Simulation summary

* cubic Pt2Nb (Fd-3m, #227): r²SCAN Poisson's ratio (Voigt–Reuss–Hill average) 0.297, longitudinal sound speed in the polycrystalline material 5.100 km/s, vt (polycrystal) 2.741 km/s, ΘD (elastic) 357.8 K
* ZrCu4Cd (F-43m): r²SCAN Poisson's ratio (Voigt–Reuss–Hill average) 0.293, longitudinal sound speed in the polycrystalline material 5.130 km/s, vt (polycrystal) 2.777 km/s, ΘD (elastic) 380.2 K
* cubic GaNiMo4S8 (F-43m, #216), constrained to the Cr4NiGaS8 lattice: PBEsol Poisson's ratio (Voigt–Reuss–Hill average) 0.391, longitudinal sound speed in the polycrystalline material 6.168 km/s, vt (polycrystal) 2.608 km/s, ΘD (elastic) 345.4 K
* Zr6InBi (Pm-3): PBEsol Poisson's ratio (Voigt–Reuss–Hill average) 0.343, longitudinal sound speed in the polycrystalline material 4.359 km/s, vt (polycrystal) 2.133 km/s, ΘD (elastic) 254.5 K
* Cd3PbTe4 (Pm-3m): r²SCAN Poisson's ratio (Voigt–Reuss–Hill average) 0.297, longitudinal sound speed in the polycrystalline material 3.317 km/s, vt (polycrystal) 1.782 km/s, ΘD (elastic) 191.1 K
* cubic BiPtS (P213, #198): PBEsol Poisson's ratio (Voigt–Reuss–Hill average) 0.351, longitudinal sound speed in the polycrystalline material 3.730 km/s, vt (polycrystal) 1.786 km/s, ΘD (elastic) 217.7 K
* LuIn3 (Pm-3m): LDA Poisson's ratio (Voigt–Reuss–Hill average) 0.296, longitudinal sound speed in the polycrystalline material 3.432 km/s, vt (polycrystal) 1.849 km/s, ΘD (elastic) 218.8 K; vs observed: Debye temperature = 151 K (single crystal, Grüneisen-Bloch fit to resistivity)
* cubic AlNiTa6 (Pm-3, #200): PBEsol Poisson's ratio (Voigt–Reuss–Hill average) 0.309, longitudinal sound speed in the polycrystalline material 4.662 km/s, vt (polycrystal) 2.450 km/s, ΘD (elastic) 320.4 K
* cubic InFeY3 (Pm-3m, #221): r²SCAN Poisson's ratio (Voigt–Reuss–Hill average) 0.278, longitudinal sound speed in the polycrystalline material 4.119 km/s, vt (polycrystal) 2.284 km/s, ΘD (elastic) 252.8 K
* cubic NiTa7 (Pm-3, #200): r²SCAN Poisson's ratio (Voigt–Reuss–Hill average) 0.326, longitudinal sound speed in the polycrystalline material 4.451 km/s, vt (polycrystal) 2.264 km/s, ΘD (elastic) 291.3 K
* cubic Ge3P4 (P-43m, #215): r²SCAN Poisson's ratio (Voigt–Reuss–Hill average) 0.194, longitudinal sound speed in the polycrystalline material 5.645 km/s, vt (polycrystal) 3.478 km/s, ΘD (elastic) 418.4 K
* Y3GaO (Pm-3m): r²SCAN Poisson's ratio (Voigt–Reuss–Hill average) 0.260, longitudinal sound speed in the polycrystalline material 5.308 km/s, vt (polycrystal) 3.024 km/s, ΘD (elastic) 365.0 K
* cubic TlAgGeF6 (F-43m, #216), constrained to the NaTlGeF6 lattice: PBEsol Poisson's ratio (Voigt–Reuss–Hill average) 0.443
* cubic Pd2Li (Fd-3m, #227): LDA Poisson's ratio (Voigt–Reuss–Hill average) 0.294, longitudinal sound speed in the polycrystalline material 5.142 km/s, vt (polycrystal) 2.777 km/s, ΘD (elastic) 368.6 K
* cubic Sc6Mg2O (Fm-3m, #225): BEEF-vdW Poisson's ratio (Voigt–Reuss–Hill average) 0.229, longitudinal sound speed in the polycrystalline material 6.317 km/s, vt (polycrystal) 3.747 km/s, ΘD (elastic) 448.1 K
* simple cubic BiBaO3, at 2 gigapascals: r²SCAN Poisson's ratio (Voigt–Reuss–Hill average) 0.282, longitudinal sound speed in the polycrystalline material 5.266 km/s, vt (polycrystal) 2.901 km/s, ΘD (elastic) 378.3 K